DFT results

Chemical (antisite) disorder in cubic Al2Au in #225 (long-range order parameter S = 0.00, with 1 fully ordered and 0 fully disordered) was studied in GGA-PBEsol (remark: the lattice partly rebuilt itself on relaxing; a cell changed shape, which a film might not allow; not fully relaxed), where its smallest nearest-neighbour separation between gold atoms equals 2.73 angstrom, its minimum Au–Al nearest-neighbor distance equals 2.42 angstrom and its smallest nearest-neighbour separation between aluminum atoms equals 2.56 angstrom.